Computed values

We ran r2SCAN+rVV10 on Cs2Cu2HgSeS2 in Cmcm and found that its formation energy is -0.7 eV per atom.
We ran r2SCAN+rVV10 on RaNbO3 in Cmcm and found that its formation energy is -3.1 eV per atom.
When Sr4Be2Sb2S3 in P-3m1 is calculated with r2SCAN+rVV10, the formation energy is -1.5 eV per atom.
When Y7Cu16Sc8AsTe32 in Cm is calculated with HSEsol, the formation energy is -1.0 eV per atom.
When Li4Mg24Zn8Hf3O40 in P1 is calculated with r²SCAN, the formation energy is -2.7 eV per atom.
When RbLaZrO4 in P-421m is calculated with r²SCAN, the formation energy is -3.3 eV per atom.
We ran r²SCAN on Ti3Ta3C5 in Cm and found that its formation energy is -0.9 eV per atom.
We ran r2SCAN+rVV10 on Y2Si2O7 in C2/m and found that its formation energy is -3.5 eV per atom.
We ran r²SCAN on Sc2Te2S in R-3m and found that its formation energy is -1.6 eV per atom.
We ran r2SCAN+U+rVV10 on GeRuO3 in R-3 (no spin) and found that its formation energy is -1.2 eV per atom.
We ran r2SCAN+rVV10 on KCa2Zn2C6Cl in P3m1 and found that its formation energy is -0.5 eV per atom.
We ran r2SCAN+rVV10 on Ge15Se2 in P-3m1 and found that its formation energy is 0.0 eV per atom.